First-principles data

Calculations on the etch step (*Ge)(*Si)Ge(OH)2 + H2O(g) → (*Si)Ge(OH)3 + *GeH (H2O breaking the Ge-Ge back bond; once the site has reacted with 1 H2O) on H-terminated Si$_{0.5}$Ge$_{0.5}$(100)-(2×1) with one H per dimer atom (at the Ge that starts bonded to O at 1.79, O at 1.80, Si at 2.40 and Ge at 2.44 Å, whose 2.44 Å bond breaks, 1.22 nm² cell) with transition-state theory on HSE06-D3(BJ)//r²SCAN+rVV10 (remark: r2SCAN+rVV10 missed its lab check on barriers; one random arrangement of the alloy) yield a common logarithm of the rate in s⁻¹ per empty site for crossing the barrier from the gas at 1 Torr and 25 °C of -18.6, a common logarithm of the rate in s⁻¹ per empty site for crossing the barrier from the gas at 1 Torr and 250 °C of -9.7, a common logarithm of the rate in s⁻¹ per empty site for crossing the barrier from the gas at 1 Torr and 600 °C of -4.8, a log10 of the rate constant in s⁻¹ for passage from the adsorbed state through the TS at 25 °C of -15.0, a log10 of the rate constant in s⁻¹ for passage from the adsorbed state through the TS at 250 °C of -3.2 and a log10 of the rate constant in s⁻¹ for passage from the adsorbed state through the TS at 600 °C of 3.1.
With transition-state theory on HSE06-D3(BJ)//r²SCAN+rVV10, we obtain for the etch step (*N)2(*NH)SiBr + H2O(g) → (*N)2(*NH)Si(OH) + HBr(g) (H2O replacing Br) on β-Si$_{3}$N$_{4}$(0001) with 6.0 × 10¹⁴ NH$_{2}$/cm² and 6.0 × 10¹⁴ NH/cm² (1.50 nm² cell) (remark: r2SCAN+rVV10 missed its lab check on barriers; the saddle may be that of another motion) a common logarithm of the rate in s⁻¹ per empty site for crossing the barrier from the gas at 1 Torr and 25 °C of -16.0, a common logarithm of the rate in s⁻¹ per empty site for crossing the barrier from the gas at 1 Torr and 250 °C of -7.6, a common logarithm of the rate in s⁻¹ per empty site for crossing the barrier from the gas at 1 Torr and 600 °C of -3.0, a log10 of the rate constant in s⁻¹ for passage from the adsorbed state through the TS at 25 °C of -12.4, a log10 of the rate constant in s⁻¹ for passage from the adsorbed state through the TS at 250 °C of -1.0 and a log10 of the rate constant in s⁻¹ for passage from the adsorbed state through the TS at 600 °C of 5.1.
Calculations on the ligand transfer F* + CCl4 → Cl* + CFCl3, which hands Cl to a top Hf atom (originally bonded to 5 F and 3 O) on fluorinated monoclinic HfO2(-111), with 18.3 F per nm² (1.31 nm² cell) with transition-state theory on rev-vdW-DF2//r²SCAN+rVV10 (remark: r2SCAN+rVV10 missed its lab check on barriers; a lower path may exist; the products lie above the transition state; the starting site has a lower form; the surface is metastable, as it has a lower form) yield a log10 of the pseudo-first-order rate constant in s⁻¹ per free site, from the gas at 1 Torr and 150 °C of -8.3, a log10 of the pseudo-first-order rate constant in s⁻¹ per free site, from the gas at 1 Torr and 250 °C of -6.4, a log10 of the pseudo-first-order rate constant in s⁻¹ per free site, from the gas at 1 Torr and 350 °C of -5.1, a lg(k/s⁻¹) at 150 °C, reactant already adsorbed of -1.1, a lg(k/s⁻¹) at 250 °C, reactant already adsorbed of 1.4 and a lg(k/s⁻¹) at 350 °C, reactant already adsorbed of 3.1.
With transition-state theory on r²SCAN+rVV10, we obtain for the etch step O2(g) → 2 O (each on 2 C) (O2 breaking its O-O bond) on free sheet of graphene (1.30 nm² cell) (remark: not checked against measurements; a lower path may exist) a log10 of the pseudo-first-order rate constant in s⁻¹ per free site, from the gas at 1 Torr and 25 °C of -57.4, a log10 of the pseudo-first-order rate constant in s⁻¹ per free site, from the gas at 1 Torr and 250 °C of -32.1, a log10 of the pseudo-first-order rate constant in s⁻¹ per free site, from the gas at 1 Torr and 600 °C of -18.4 and a lg(k/s⁻¹) at 25 °C, reactant already adsorbed of -50.7.
Calculations on the reaction AsH3(g) + Cl* → AsH2* + HCl(g) (exchange with a surface group; the two bonds swap partners) at a surface Ge atom on Ge(110)-Cl surface (1.36 nm² cell) with transition-state theory on RPBE//r²SCAN+rVV10 (remark: not checked against measurements; includes the strain of a crowded layer) yield a lg(r/s⁻¹) per free surface site, gas → TS, 1 Torr, 300 °C of -23.4, a lg(r/s⁻¹) per free surface site, gas → TS, 1 Torr, 400 °C of -19.6 and a lg(r/s⁻¹) per free surface site, gas → TS, 1 Torr, 500 °C of -16.8.
Calculations on the reaction O-H* + SiF4 → O-SiF3* + HF (first ligand exchange) on α-cristobalite SiO$_{2}$(101) slab with 4.9 single Si–OH groups per square nanometer of surface (1.63 nm² cell) with transition-state theory on HSE06-D3(BJ)//r²SCAN+rVV10 (remark: r2SCAN+rVV10 missed its lab check on barriers) yield a log_10 r for barrier crossing from the gas phase (r in s⁻¹ per unoccupied site, p = 1 Torr, T = 100 °C) of -6.7, a log_10 r for barrier crossing from the gas phase (r in s⁻¹ per unoccupied site, p = 1 Torr, T = 200 °C) of -5.2, a log_10 r for barrier crossing from the gas phase (r in s⁻¹ per unoccupied site, p = 1 Torr, T = 300 °C) of -4.2, a log_10 r for barrier crossing from the gas phase (r in s⁻¹ per unoccupied site, p = 1 Torr, T = 400 °C) of -3.5, a lg(k/s⁻¹) for passage over the barrier from the adsorbed state at 100 °C of 0.4 and a lg(k/s⁻¹) for passage over the barrier from the adsorbed state at 200 °C of 2.6.
With transition-state theory on r²SCAN+rVV10, we obtain for the ligand transfer F* + SiCl4 → Cl* + SiFCl3, which hands Cl to a top Zr atom (originally bonded to 6 F; already with 2 Cl in place of as many F) on β-ZrF$_{4}$ (100) surface (1.54 nm² cell) (remark: this method missed its lab check on barriers) a log10 of the pseudo-first-order rate constant in s⁻¹ per free site, from the gas at 1 Torr and 150 °C of -11.8, a log10 of the pseudo-first-order rate constant in s⁻¹ per free site, from the gas at 1 Torr and 250 °C of -9.3, a log10 of the pseudo-first-order rate constant in s⁻¹ per free site, from the gas at 1 Torr and 350 °C of -7.7, a lg(k/s⁻¹) at 150 °C, reactant already adsorbed of -6.4, a lg(k/s⁻¹) at 250 °C, reactant already adsorbed of -2.9 and a lg(k/s⁻¹) at 350 °C, reactant already adsorbed of -0.5.
Calculations on the etch step (*Si)2(*SiH)Si(OH) + HBr(g) → (*Si)2(*SiH)SiBr + H2O(g) (HBr replacing OH) on Si(100)-(2×1), with one OH and one H on each dimer, and every OH on the same side of the row (1.18 nm² cell) with transition-state theory on ωB97M-V//r²SCAN+rVV10 with a CCSD(T) cluster correction (remark: r2SCAN+rVV10 missed its lab check on barriers; a higher saddle may lie on the way; the saddle covers only a later part of the step; the surface is metastable, as it has a lower form) yield a log10 of the pseudo-first-order rate constant in s⁻¹ per free site, from the gas at 1 Torr and 25 °C of -2.8, a log10 of the pseudo-first-order rate constant in s⁻¹ per free site, from the gas at 1 Torr and 250 °C of -0.9, a log10 of the pseudo-first-order rate constant in s⁻¹ per free site, from the gas at 1 Torr and 600 °C of 0.2, a lg(k/s⁻¹) at 25 °C, reactant already adsorbed of 2.9, a lg(k/s⁻¹) at 250 °C, reactant already adsorbed of 7.1 and a lg(k/s⁻¹) at 600 °C, reactant already adsorbed of 9.3.
With transition-state theory on r²SCAN+rVV10, we obtain for the etch step (*NH)2(*O)Si(OH) + HCl(g) → (*NH)2SiCl(OH) + *OH (HCl breaking the Si-O back bond) on amorphous Si2N2O with 1.7 NH2, 3.4 OH and 3.4 NH per nm² (at the Si that starts bonded to O at 1.62, O at 1.66, N at 1.70 and N at 1.73 Å, whose 1.66 Å bond breaks, 1.18 nm² cell) (remark: this method missed its lab check on barriers; a higher saddle may lie on the way; its edge-sharing tetrahedra may be unusually reactive; one patch of a glass that a learned potential made; one site of one small amorphous model; the saddle covers only a later part of the step; the surface is metastable, as it has a lower form) a common logarithm of the rate in s⁻¹ per empty site for crossing the barrier from the gas at 1 Torr and 250 °C of -7.9 and a common logarithm of the rate in s⁻¹ per empty site for crossing the barrier from the gas at 1 Torr and 600 °C of -3.6.
With transition-state theory on RPBE//r²SCAN+rVV10, we obtain for the reaction SiH4(g) → SiH3* + H* (dissociative adsorption; SiH3 goes to the P atom and H to the In atom) at two top atoms that face each other across a trough (bare In and bare P) on pristine InP(110) (1.47 nm² cell) (remark: r2SCAN+rVV10 missed its lab check on barriers) a log_10 r for barrier crossing from the gas phase (r in s⁻¹ per unoccupied site, p = 1 Torr, T = 400 °C) of -4.2, a log_10 r for barrier crossing from the gas phase (r in s⁻¹ per unoccupied site, p = 1 Torr, T = 550 °C) of -3.0 and a log_10 r for barrier crossing from the gas phase (r in s⁻¹ per unoccupied site, p = 1 Torr, T = 700 °C) of -2.1.
With transition-state theory on RPBE//r²SCAN+rVV10, we obtain for the reaction H2Se(g) → SeH* + H* (dissociative adsorption; SeH goes to the Ga atom and H to the Sb atom) at two bonded surface atoms (bare Ga and bare Sb) on clean (110) surface of GaSb (1.58 nm² cell) (remark: r2SCAN+rVV10 missed its lab check on barriers) a lg(r/s⁻¹) per free surface site, gas → TS, 1 Torr, 400 °C of -2.3, a lg(r/s⁻¹) per free surface site, gas → TS, 1 Torr, 550 °C of -1.4 and a lg(r/s⁻¹) per free surface site, gas → TS, 1 Torr, 700 °C of -0.8.
Calculations on the ligand transfer F* + SiCl3(CH3) → Cl* + SiFCl2(CH3), which hands Cl to a top Mg atom (originally bonded to 5 F) on MgF$_{2}$(110) (1.58 nm² cell) with transition-state theory on ωB97M-V//r²SCAN+rVV10 (remark: r2SCAN+rVV10 missed its lab check on barriers) yield a log10 of the pseudo-first-order rate constant in s⁻¹ per free site, from the gas at 1 Torr and 150 °C of 0.8, a log10 of the pseudo-first-order rate constant in s⁻¹ per free site, from the gas at 1 Torr and 250 °C of 0.7, a log10 of the pseudo-first-order rate constant in s⁻¹ per free site, from the gas at 1 Torr and 350 °C of 0.7, a lg(k/s⁻¹) at 150 °C, reactant already adsorbed of 2.1, a lg(k/s⁻¹) at 250 °C, reactant already adsorbed of 4.0 and a lg(k/s⁻¹) at 350 °C, reactant already adsorbed of 5.3.
Calculations on the reaction AsH3(g) → AsH2* + H* (dissociative adsorption; AsH2 goes to the Ge atom and H to the P atom) at the two atoms of one dimer (bare Ge and bare P) on clean germanium (001) surface with a 2×1 reconstruction (2.56 nm² cell) with transition-state theory on HSE06-D3(BJ)//r²SCAN+rVV10 (remark: r2SCAN+rVV10 missed its lab check on barriers; its electronic state is in doubt) yield a lg(r/s⁻¹) per free surface site, gas → TS, 1 Torr, 300 °C of 2.8, a lg(r/s⁻¹) per free surface site, gas → TS, 1 Torr, 400 °C of 2.8 and a lg(r/s⁻¹) per free surface site, gas → TS, 1 Torr, 500 °C of 2.8.
Calculations on the reaction NH3 → NH2* + H* (dissociative adsorption) on single sheet of h-BN (1.35 nm² cell) with transition-state theory on rev-vdW-DF2//r²SCAN+rVV10 (remark: r2SCAN+rVV10 missed its lab check on barriers) yield a log_10 r for barrier crossing from the gas phase (r in s⁻¹ per unoccupied site, p = 1 Torr, T = 100 °C) of -18.8, a log_10 r for barrier crossing from the gas phase (r in s⁻¹ per unoccupied site, p = 1 Torr, T = 200 °C) of -14.4, a log_10 r for barrier crossing from the gas phase (r in s⁻¹ per unoccupied site, p = 1 Torr, T = 300 °C) of -11.6, a log_10 r for barrier crossing from the gas phase (r in s⁻¹ per unoccupied site, p = 1 Torr, T = 400 °C) of -9.6 and a lg(k/s⁻¹) for passage over the barrier from the adsorbed state at 100 °C of -12.9.
With transition-state theory on RPBE//r²SCAN+rVV10, we obtain for the ligand transfer F* + SiCl4 → Cl* + SiFCl3, which hands Cl to a top Al atom (originally bonded to 5 F) on α-AlF$_{3}$(11-20) (1.39 nm² cell) (remark: r2SCAN+rVV10 missed its lab check on barriers) a log10 of the pseudo-first-order rate constant in s⁻¹ per free site, from the gas at 1 Torr and 150 °C of -13.7, a log10 of the pseudo-first-order rate constant in s⁻¹ per free site, from the gas at 1 Torr and 250 °C of -11.1 and a log10 of the pseudo-first-order rate constant in s⁻¹ per free site, from the gas at 1 Torr and 350 °C of -9.3.
Calculations on the reaction OH* + EtOH → OEt* + H2O (surface group's replacement) on anatase TiO$_{2}$(001) with a terminal hydroxyl coverage of 4.7 OH/nm² (1.28 nm² cell) with transition-state theory on ωB97M-V//r²SCAN+rVV10 (remark: not checked against measurements; the products lie above the transition state) yield a lg(r/s⁻¹) per free surface site, gas → TS, 1 Torr, 200 °C of 4.4, a lg(r/s⁻¹) per free surface site, gas → TS, 1 Torr, 300 °C of 3.8, a lg(r/s⁻¹) per free surface site, gas → TS, 1 Torr, 400 °C of 3.4, a common logarithm of the rate constant in s⁻¹ for the adsorbed reactant to cross the barrier at 100 °C of 8.6, a common logarithm of the rate constant in s⁻¹ for the adsorbed reactant to cross the barrier at 200 °C of 9.5 and a common logarithm of the rate constant in s⁻¹ for the adsorbed reactant to cross the barrier at 300 °C of 10.1.
With transition-state theory on ωB97M-V//r²SCAN+rVV10 with a CCSD(T) cluster correction, we obtain for the reaction SiH4(g) + H* → SiH3* + H2(g) (exchange with a surface group; the molecule's Si atom gives one of its own H atoms to the leaving group, and takes the surface's) at a surface Si atom on 4H-polytype SiC(0001) covered by H (0.98 nm² cell) (remark: not checked against measurements) a lg(r/s⁻¹) per free surface site, gas → TS, 1 Torr, 1100 °C of -2.3, a lg(r/s⁻¹) per free surface site, gas → TS, 1 Torr, 1350 °C of -0.8 and a lg(r/s⁻¹) per free surface site, gas → TS, 1 Torr, 1600 °C of 0.3.
With transition-state theory on rev-vdW-DF2//r²SCAN+rVV10, we obtain for the ligand transfer F* + GeCl4 → Cl* + GeFCl3, which hands Cl to a top Zn atom (originally bonded to 5 F) on ZnF2(110) (1.65 nm² cell) (remark: r2SCAN+rVV10 missed its lab check on barriers; the products lie above the transition state) a log10 of the pseudo-first-order rate constant in s⁻¹ per free site, from the gas at 1 Torr and 150 °C of 1.1, a log10 of the pseudo-first-order rate constant in s⁻¹ per free site, from the gas at 1 Torr and 250 °C of 1.0, a log10 of the pseudo-first-order rate constant in s⁻¹ per free site, from the gas at 1 Torr and 350 °C of 1.0, a lg(k/s⁻¹) at 150 °C, reactant already adsorbed of 5.7, a lg(k/s⁻¹) at 250 °C, reactant already adsorbed of 6.9 and a lg(k/s⁻¹) at 350 °C, reactant already adsorbed of 7.7.
With transition-state theory on ωB97M-V//r²SCAN+rVV10, we obtain for the ligand transfer Cl* + BBr3 → Br* + BClBr2, which hands Br to a top Cu atom (originally bonded to 3 Cl) on CuCl(110) (1.60 nm² cell) (remark: r2SCAN+rVV10 missed its lab check on barriers; the whole slab distorted, so it may not be the real surface) a log10 of the pseudo-first-order rate constant in s⁻¹ per free site, from the gas at 1 Torr and 150 °C of -2.8, a log10 of the pseudo-first-order rate constant in s⁻¹ per free site, from the gas at 1 Torr and 250 °C of -2.2, a log10 of the pseudo-first-order rate constant in s⁻¹ per free site, from the gas at 1 Torr and 350 °C of -1.8, a lg(k/s⁻¹) at 150 °C, reactant already adsorbed of 2.3, a lg(k/s⁻¹) at 250 °C, reactant already adsorbed of 4.1 and a lg(k/s⁻¹) at 350 °C, reactant already adsorbed of 5.3.
Calculations on the reaction O-SnI3* + H2O → O-SnI2(OH)* + HI (co-reactant's ligand exchange; following O-H* + SnI4 → O-SnI3* + HI; the grafted Sn is bonded to one O and one OH of the surface) on hydroxylated rutile SnO2(110), with 4.7 terminal OH and 4.7 bridging OH per nm² (1.29 nm² cell) with transition-state theory on RPBE//r²SCAN+rVV10 (remark: r2SCAN+rVV10 missed its lab check on barriers; sensitive to the slab's thickness; the products lie above the transition state; the saddle may be that of another motion) yield a log_10 r for barrier crossing from the gas phase (r in s⁻¹ per unoccupied site, p = 1 Torr, T = 100 °C) of -6.3, a log_10 r for barrier crossing from the gas phase (r in s⁻¹ per unoccupied site, p = 1 Torr, T = 200 °C) of -4.2, a log_10 r for barrier crossing from the gas phase (r in s⁻¹ per unoccupied site, p = 1 Torr, T = 300 °C) of -2.9 and a log_10 r for barrier crossing from the gas phase (r in s⁻¹ per unoccupied site, p = 1 Torr, T = 400 °C) of -1.9.
With transition-state theory on ωB97M-V//r²SCAN+rVV10, we obtain for the reaction OH* + MeOH → OMe* + H2O (surface group's replacement) on hydroxylated β-Ga$_{2}$O$_{3}$ substrate, (010) face, OH site density 5.8 nm^-2 (terminal) and 5.8 nm^-2 (bridging) (1.37 nm² cell) (remark: not checked against measurements; the barrier may be largely the molecule's release from another site; the products lie above the transition state) a lg(r/s⁻¹) per free surface site, gas → TS, 1 Torr, 200 °C of 3.4, a lg(r/s⁻¹) per free surface site, gas → TS, 1 Torr, 300 °C of 3.0, a lg(r/s⁻¹) per free surface site, gas → TS, 1 Torr, 400 °C of 2.7, a common logarithm of the rate constant in s⁻¹ for the adsorbed reactant to cross the barrier at 100 °C of 3.1, a common logarithm of the rate constant in s⁻¹ for the adsorbed reactant to cross the barrier at 200 °C of 5.1 and a common logarithm of the rate constant in s⁻¹ for the adsorbed reactant to cross the barrier at 300 °C of 6.4.
With transition-state theory on RPBE//r²SCAN+rVV10, we obtain for the reaction O-AlBr2* + H2O → O-AlBr(OH)* + HBr (co-reactant's ligand exchange; following O-H* + AlBr3 → O-AlBr2* + HBr; the grafted Al is bonded to one O and two OH of the surface) on (0001)-oriented α-Al$_{2}$O$_{3}$ with a hydroxylated surface, 15.3 bridge-bonded OH per nm² (1.37 nm² cell) (remark: r2SCAN+rVV10 missed its lab check on barriers; a lower path may exist; the products lie above the transition state; the saddle may be that of another motion) a lg(r/s⁻¹) per free surface site, gas → TS, 1 Torr, 100 °C of 1.6, a lg(r/s⁻¹) per free surface site, gas → TS, 1 Torr, 200 °C of 1.9, a lg(r/s⁻¹) per free surface site, gas → TS, 1 Torr, 300 °C of 2.1, a lg(r/s⁻¹) per free surface site, gas → TS, 1 Torr, 400 °C of 2.3, a common logarithm of the rate constant in s⁻¹ for the adsorbed reactant to cross the barrier at 100 °C of 9.8 and a common logarithm of the rate constant in s⁻¹ for the adsorbed reactant to cross the barrier at 200 °C of 10.6.